In3 Rh1 Sn2 Sr3 (P31m), point defect V_Sn×, 27-site supercell, all Δμ = 0 relative to the elemental phases / N12 (remark: doubtful: it includes the strain energy of another functional's geometry) / defect formation enthalpy ΔHf 1.1 eV
Cd1 Mg1 Te2 (C2/m), point defect V_Te× (next to 4 Cd and 2 Mg), 48-site supercell, all Δμ = 0 relative to the elemental phases / r²SCAN / defect formation enthalpy ΔHf 1.3 eV
Ag1 Ca2 (I4/mcm), point defect V_Ag×, in the silver-rich limit, using a cell of 24 atoms / r²SCAN / defect formation enthalpy ΔHf 0.9 eV
Cd1 Na2 O4 Sn1 (P2/m), point defect Sn_Cd×, 32-site supercell, all Δμ = 0 relative to the elemental phases / SevenNet-l3i5 (machine-learned potential) / defect formation enthalpy ΔHf 0.6 eV
Sc2 Zn1 Zr1 (P4/mmm), point defect V_Zn×, 32-site supercell, all Δμ = 0 relative to the elemental phases / HSE (remark: doubtful: it includes the strain energy of another functional's geometry) / defect formation enthalpy ΔHf 1.6 eV
Cd3 S2 Te2 Zn1 (P3m1), point defect V_Zn×, 32-site supercell, all Δμ = 0 relative to the elemental phases / BEEF-vdW / defect formation enthalpy ΔHf 2.5 eV
Cs1 Fe1 Mo2 O8 (P-3), point defect Fe_Mo×, 36-site supercell, all Δμ = 0 relative to the elemental phases / HSE (remark: not the ground state; doubtful: it includes the strain energy of another functional's geometry) / defect formation enthalpy ΔHf 6.5 eV
Ge3 Si12 Sn1 (Cm), point defect Si_i×, 48-site supercell, all Δμ = 0 relative to the elemental phases / BEEF-vdW (remark: doubtful: it includes the strain energy of another functional's geometry) / defect formation enthalpy ΔHf 2.8 eV